First-principles data

* VGaF3 [Pm-3m]: AM05 largest single-site spin moment (m_max) 2.087 Bohr magnetons
* RuCuZn2 [P4/mmm]: PBEsol mean atomic volume 13 Å^3/atom